Computed values

With CCSD(T)//ωB97X-D3(BJ), we obtain for the reaction GeClBr$_3$(g) + e⁻ → GeClBr$_2$⁺(g) + Br(g) + 2e⁻ (remark: not checked against measurements) a thermodynamic threshold (T = 0 K) of 11.30 eV.
Calculations on the etch step (*Si)2(*SiF)GeF + F(g) → (*Si)2GeF2 + *SiF• (F• breaking the Ge-Si dimer bond, from the Ge side) on 2×1-reconstructed Si$_{0.5}$Ge$_{0.5}$(100) surface, one F per dimer atom (at a site where one Ge atom starts bonded to F at 1.74, Si at 2.40, Si at 2.41, Si at 2.46 Å, 1.22 nm² cell) with rev-vdW-DF2//r2SCAN+rVV10 (remark: r2SCAN+rVV10 missed its lab check on barriers; a barrierless path may exist; its electronic state is in doubt; one random arrangement of the alloy; semilocal DFT tends to lower or remove radicals' barriers) yield an E$_{TS}$ − E$_{IS}$ of 0.17 eV, an apparent activation barrier relative to the separated reactants of -3.03 eV and a reverse reaction barrier of 0.31 eV.
With DFT-r2SCAN, we obtain for polar o-HfO$_2$ co-doped on the cation sublattice with Al (6.25%) and V (6.25%) (stress-free, one quasi-random Hf28Al2V2O64 cell, single domain, axis 1 the long one and 3 along the polarization as counted from fluorite) (remark: not checked against measurements) a stiffness tensor element c$_{11}$ of 207 GPa, a stiffness tensor element c$_{22}$ of 371 GPa, a stiffness tensor element c$_{33}$ of 356 GPa, a stiffness tensor element c$_{23}$ of 123 GPa, a stiffness tensor element c$_{13}$ of 42 GPa and a stiffness tensor element c$_{12}$ of 97 GPa.
Calculations on V4P3 (Cmcm) with r2SCAN+rVV10//rev-vdW-DF2 (remark: not checked against measurements) yield an E$_f$ (from solid V and black phosphorus) of -1.0 eV atom⁻¹.